PtB [R-3m], (10-11) surface, ending in Pt over B by DFT-r2SCAN => electron work function 5.1 eV
(110)-oriented BRh3Zr surface [Pm-3m], 2 Rh termination above ZrRhB by DFT-r2SCAN => electron work function 4.0 eV
(101)-oriented GeLaPt surface [I41md], La termination above Ge by DFT-r2SCAN => electron work function 2.9 eV
(001)-oriented β-FeP4 surface [C2/c], P termination above P and Fe by DFT-r2SCAN => electron work function 5.2 eV
(010)-oriented CuNi3Y4 surface [Pmm2], Y2NiCu termination above Y2Ni2 by DFT-r2SCAN => electron work function 3.3 eV
(10-1)-oriented GdP5 surface [P21/m], 2 P termination above GdP2 by DFT-r2SCAN => electron work function 4.9 eV
(20-1)-oriented Bi4CaIn3 surface [C2/m], In termination above Bi by r²SCAN+rVV10 => electron work function 4.2 eV
(10-10)-oriented AlN2Sc3 surface [P63/mmc], 0.5 Al (out of ScAl) termination above Sc (out of ScN), N (out of ScN), ScAl0.5 (out of ScAl) and ScN by DFT-r2SCAN => electron work function 3.1 eV
(01-12)-oriented AsSbSnZn surface [R3m], Zn termination above Sn by r²SCAN+rVV10 => electron work function 4.8 eV
(001)-oriented B3V surface [C2/m], B termination above B by DFT-r2SCAN => electron work function 5.5 eV
L12 ZrIr3 [Pm-3m], (110) surface, ending in 2 Ir over ZrIr by DFT-r2SCAN => electron work function 4.7 eV
(10-11)-oriented AlSiSr surface [P-6m2], Al termination above Sr by DFT-r2SCAN => electron work function 3.5 eV
(113)-oriented Si4Ta3Ti3 surface [Amm2], Ta termination above Ti by DFT-r2SCAN => electron work function 4.0 eV
(10-10)-oriented GeNTi2 surface [P63/mmc], Ge (out of Ti2Ge) termination above 2 Ti (out of Ti2Ge) and 2 N by DFT-r2SCAN => electron work function 3.6 eV
(210)-oriented BHf4N3 surface [Pm-3m], Hf2N2 termination above Hf2BN by DFT-r2SCAN => electron work function 2.5 eV
(10-10)-oriented BPt2Y surface [P6222], Pt termination above Y2B2 by DFT-r2SCAN => electron work function 3.4 eV
Ca3Rh4Al12 [P63/mmc], (10-10) surface, ending in 2 Ca over 4 Al by DFT-r2SCAN => electron work function 2.9 eV
(111)-oriented As3In4Sb surface [P-43m], a half-occupied layer of In termination above In by r²SCAN+rVV10 => electron work function 4.7 eV
(111)-oriented C15 NdPt2 surface, a half-occupied layer of Nd termination above 3 Pt by DFT-r2SCAN => electron work function 2.8 eV
(100)-oriented CoIrNiTi surface [Pmmm], CoIr termination above TiNi by DFT-r2SCAN => electron work function 4.7 eV
(100)-oriented InPd6Ti surface [P4/mmm], TiPd2In termination above 4 Pd by DFT-r2SCAN => electron work function 4.4 eV
(001)-oriented Bi3O7Pd surface [C2221], 2 O termination above BiPd by DFT-r2SCAN => electron work function 5.4 eV
(11-1)-oriented AlGe6Pr2 surface [C2/m], a half-occupied layer of Ge termination above Al by DFT-r2SCAN => electron work function 4.1 eV
(11-23)-oriented S3Ti2 surface [R-3], Ti termination above 3 S by DFT-r2SCAN => electron work function 4.5 eV